Q: What does rev-vdW-DF2 give for substitutional Cd on the Al site (Cd_Al) (site 2 of 3) in tetragonal La2PtCu3Al4 (space group P-4m2) (1 in 16) (remark: doubtful: it includes the strain energy of another functional's geometry)?
A: The substitution energy E_sub is 0.7 eV.

Task: estimate the DFT (r2SCAN) result for F substituting for O in ilmenite NiTiO3 (space group R-3) (1 in 24) (remark: not the ground state).
Answer: substitution energy E_sub 0.2 eV

Task: estimate the vdW-DF-cx result for substitutional Zr on the La site (Zr_La) in tetragonal LaCoIn5 (space group P4/mmm) (1 in 4) (remark: doubtful: it includes the strain energy of another functional's geometry).
Answer: substitution energy E_sub 1.2 eV

Q: What does WC give for substitutional Al on the Zn site (Al_Zn) (next to 4 Au and 4 Rh) in orthorhombic Rh3AuZn4 (space group Pmmm) (1 in 16) (remark: doubtful: it includes the strain energy of another functional's geometry)?
A: The substitution energy E_sub is -1.1 eV.

Task: estimate the MACE-MPA-0 (machine-learned potential) result for substitutional Sr on the Ba site (Sr_Ba) in rhombohedral Ba2MgAu6Al (space group R-3m) (1 in 6).
Answer: substitution energy E_sub 0.2 eV

Q: What does DFT (r2SCAN) give for Na substituting for Sr (next to 6 Au and 12 Pd) in Sr2Pd5Au5 (space group Pmmm) (1 in 4)?
A: The substitution energy E_sub is 2.3 eV.

Task: estimate the PET-MAD-S 1.6 (machine-learned potential) result for substitutional Y on the Pd site (Y_Pd) in CsCl-type PdIn (1 in 16).
Answer: substitution energy E_sub 0.7 eV

Task: estimate the r2SCAN+rVV10 result for substitutional Nb on the Ta site (Nb_Ta) in cubic TaCoSi (space group F-43m) (1 in 8).
Answer: substitution energy E_sub 0.0 eV

Task: estimate the SevenNet-l3i5 (machine-learned potential) result for Cl substituting for F in CaAgF4 (space group I4/mcm) (1 in 16).
Answer: substitution energy E_sub 2.2 eV

Task: estimate the BEEF-vdW result for substitutional P on the N site (P_N) (next to 4 Hf and 2 Zr) in tetragonal Hf2Zr2NbN5 (space group I4mm) (1 in 25) (remark: doubtful: it includes the strain energy of another functional's geometry).
Answer: substitution energy E_sub 3.2 eV

Q: What does DFT (PBEsol) give for substitutional Se on the S site (Se_S) (6-fold site) in cubic Sc6ZrS8 (space group Fm-3m) (1 in 32) (remark: doubtful)?
A: The substitution energy E_sub is 0.8 eV.

Task: estimate the DFT (r2SCAN) result for substitutional Mo on the Nb site (Mo_Nb) (next to 2 As and 4 P) in triclinic ordered Ta0.5Nb0.5As0.5P0.5 (space group P1) (1 in 12) (remark: doubtful: it includes the strain energy of another functional's geometry).
Answer: substitution energy E_sub 1.0 eV

Task: estimate the MACE-MPA-0+D3(BJ) (machine-learned potential) result for substitutional La on the W site (La_W) in tungstenite (WS2) (space group P6_3/mmc) (1 in 8).
Answer: substitution energy E_sub 1.8 eV

Task: estimate the hybrid DFT (HSE06) result for Ag substituting for Mg in MgPtCu4 (space group F-43m) (1 in 4).
Answer: substitution energy E_sub 1.2 eV

Task: estimate the DFT (r2SCAN) result for substitutional Ge on the Al site (Ge_Al) (11-fold site) in monoclinic CrPt2Al4 (space group C2/m) (1 in 24) (remark: doubtful: it includes the strain energy of another functional's geometry).
Answer: substitution energy E_sub 1.4 eV

Q: What does r2SCAN+SOC give for substitutional vanadium on the Nb site in beta-W-type Nb3In (1 in 24) (remark: doubtful: it includes the strain energy of another functional's geometry)?
A: The substitution energy E_sub is 0.4 eV.

Q: What does SG4 give for substitutional Ge on the In site (Ge_In) (site 1 of 2) in rhombohedral In3Te4 (space group R-3m) (1 in 12) (remark: doubtful: it includes the strain energy of another functional's geometry)?
A: The substitution energy E_sub is 0.5 eV.

Q: What does vdW-DF3-opt1 give for substitutional N on the S site (N_S) (3-fold site) in rhombohedral MgTi4S8 (space group R-3m) (1 in 32) (remark: doubtful: it includes the strain energy of another functional's geometry)?
A: The substitution energy E_sub is 0.7 eV.

Q: What does mBEEF give for substitutional N on the O site (N_O) (next to 2 Sc and 1 W) in orthorhombic Sc2WBiO8 (space group Cmmm) (1 in 16) (remark: doubtful: it includes the strain energy of another functional's geometry)?
A: The substitution energy E_sub is 5.1 eV.

Task: estimate the r2SCAN+SOC result for Hg substituting for Al (site 5 of 5) in Ni2Al9 (space group P21/c) (1 in 36) (remark: doubtful: it includes the strain energy of another functional's geometry).
Answer: substitution energy E_sub 0.8 eV

Task: estimate the DFT (PBEsol) result for Ga substituting for Si (site 2 of 2) in SiO2 (space group Cc) (1 in 16).
Answer: substitution energy E_sub 5.8 eV

Q: What does DFT (PBEsol) give for P substituting for Se in Y8BiTe4Se3 (space group R-3m) (1 in 6)?
A: The substitution energy E_sub is -0.2 eV.

Task: estimate the hybrid DFT (HSE06) result for substitutional Au on the Zn site (Au_Zn) in tetragonal AgZn2InTe4 (space group I-42m) (1 in 8) (remark: doubtful: it includes the strain energy of another functional's geometry).
Answer: substitution energy E_sub 1.7 eV

Q: What does DFT (r2SCAN) give for substitutional As on the N site (As_N) (site 6 of 6) in monoclinic Sc2In3GaN6 (space group Cm) (1 in 24)?
A: The substitution energy E_sub is 3.9 eV.

Task: estimate the MACE-MPA-0 (machine-learned potential) result for substitutional Nb on the Ta site (Nb_Ta) in cubic LiTaCoGa (space group F-43m) (1 in 8).
Answer: substitution energy E_sub -0.2 eV

Q: What does r2SCAN+rVV10 give for substitutional Pb on the In site (Pb_In) (site 1 of 5) in triclinic ordered In0.625Ga0.375P (space group P1) (1 in 10)?
A: The substitution energy E_sub is 1.9 eV.

Q: What does DFT (r2SCAN) give for substitutional Tl on the Al site (Tl_Al) in orthorhombic SrNiAl2 (space group Cmcm) (1 in 16)?
A: The substitution energy E_sub is 0.7 eV.

Q: What does DFT (r2SCAN) give for substitutional K on the Sr site (K_Sr) in orthorhombic SrAg2S2 (space group Fddd) (1 in 6)?
A: The substitution energy E_sub is 3.2 eV.

Q: What does DFT (PBEsol) give for substitutional Cd on the Sn site (Cd_Sn) (next to 4 Ag and 8 Cu) in tetragonal Ag3Cu3Sn2 (space group P4mm) (1 in 8)?
A: The substitution energy E_sub is 0.0 eV.

Q: What does DFT (r2SCAN) give for Ni substituting for Fe in Mn3FeAl4 (space group P4/mmm) (1 in 4) (remark: doubtful: it includes the strain energy of another functional's geometry)?
A: The substitution energy E_sub is -1.8 eV.

Task: estimate the PET-OMAD-S (machine-learned potential) result for substitutional Nb on the Ti site (Nb_Ti) in hexagonal TiCu2 (space group P6/mmm) (1 in 9).
Answer: substitution energy E_sub 0.3 eV

Task: estimate the TPSS result for Se substituting for Te (3-fold site) in Cs2BaCd2Te4 (space group P-1) (1 in 12) (remark: doubtful: it includes the strain energy of another functional's geometry).
Answer: substitution energy E_sub -0.3 eV